DFT results

| Crystal | Space group | System | Theory | Remark | Surface energy [J m-2] |
|---|---|---|---|---|---|
| intermetallic AgCu6 | Immm, No. 71 | (110) surface plane, 8.4 Å thick layer | r2SCAN+SOC | doubtful: it includes the strain energy of another functional's geometry | 1.39 |